[r2SCAN+rVV10] antifluorite Na₂O (111) with a bcc Nb (110) overlayer: shortest interatomic distance across the interface = 3.20 Å, interface dipole Δ = 1.88 eV
[r2SCAN+rVV10 with HSE06 band edges] I-42d MgGeAs2(101) on P21 Te2O5(001): valence band lineup (MgGeAs₂ measured from Te₂O₅) = 2.02 eV, conduction band lineup (MgGeAs₂ measured from Te₂O₅) = 0.199 eV
[r2SCAN+rVV10] cubic Ca₃BiN (100) with an AlB2-type YSi₂ (112̄0) overlayer, fit 3: shortest interatomic distance across the interface = 1.72 Å, interface dipole Δ = 1.72 eV
[r2SCAN meta-GGA] Rb2LaNb2O7Cl (P4/mmm), (001) surface: γ_surf = 0.31 J/m2
[r2SCAN+rVV10] CuZn(110) on TiO2-ended SrTiO3(001) (cubic perovskite structure) (remark: this method failed a lab check: a work of adhesion's change between two substrates): W_sep = 0.910 J/m2, interfacial work of adhesion (bounded above by 2γ of the metal) = 0.911 J/m2, θ_c = 116 deg
[r2SCAN+rVV10] orthorhombic BaTiO₃ (010) with an ilmenite-type CaSnO₃ (101̄4) overlayer: W_sep = 1.67 J/m2, shortest interatomic distance across the interface = 2.00 Å, interface dipole Δ = 0.207 eV
[r2SCAN+rVV10] trigonal La₂O₃ (011̄1) with a hexagonal CdSe (112̄0) overlayer, fit 2: W_sep = 0.504 J/m2, shortest interatomic distance across the interface = 2.17 Å, interface dipole Δ = 1.09 eV
[r2SCAN+rVV10] tetragonal Hf₅Te₄ (110) with a body-centered tetragonal In (110) overlayer: W_sep = 0.976 J/m2, shortest interatomic distance across the interface = 3.01 Å, work function of In minus that of Hf₅Te₄ = 0.637 eV
[r2SCAN+rVV10] cubic BP (111)B with an orthorhombic CaSc₂O₄ (100) overlayer, fit 2: W_sep = 1.38 J/m2, shortest interatomic distance across the interface = 1.39 Å, interface dipole Δ = -3.34 eV
[r2SCAN+rVV10 with HSE06 band edges] Im-3m Cr(111) on Fm-3m Cs2PbCl6(111) (remark: this method failed a lab check: a barrier's change between two metals on one substrate): electron Schottky barrier = -0.488 eV, hole Schottky barrier = 2.91 eV
[r2SCAN+rVV10] Fm-3m Pb(100) on P4/nmm SmSF(001) (remark: this method failed a lab check: work of separation): W_sep = 0.455 J/m2
[derived from HSE06 and from an estimate of the branch point (r2SCAN)] tetragonal MgSnP₂ (I4̄2d): shifted branch-point energy relative to the conduction band minimum = -1.233 eV
[r2SCAN+rVV10] orthorhombic CaH₂ (011) with a fcc Au (111) overlayer: shortest interatomic distance across the interface = 1.73 Å, interface dipole Δ = 2.14 eV
[r2SCAN+rVV10] I4/mmm Pt2Si(112) on P63/mmc Nb2GaC(0001): W_sep = 4.55 J/m2, shortest interatomic distance across the interface = 2.53 Å, work function of Pt₂Si minus that of Nb₂GaC = 0.540 eV
[r2SCAN+rVV10 with HSE06 band edges] trigonal CaI₂ (0001) deposited on trigonal AgScSe₂ (0001): valence band lineup (CaI₂ measured from AgScSe₂) = -3.27 eV, conduction band lineup (CaI₂ measured from AgScSe₂) = -0.346 eV
[r2SCAN meta-GGA] Cd on AlGaAs2(001): interfacial energy = 0.560 J/m2